## trigonal Al<sub>6</sub>As<sub>5</sub>Sb in P3m1, no. 156, under biaxial strain of +1% in the (0001) plane
GFN1-xTB (tight binding) results
energy relative to the unstrained structure: 1.669 meV per atom
half-trace of the in-plane stress tensor (compression negative): 1.189 GPa

## monoclinic Pb<sub>3</sub>Nb<sub>2</sub>SnO<sub>9</sub> in Cm, no. 8, cell parameters taken from Pb<sub>3</sub>Ti<sub>2</sub>SnO<sub>9</sub>
r2SCAN results
mean NN distance: 2.112 Å
average distance from the Nb site to the atoms in its nearest-neighbour shell: 2.004 Å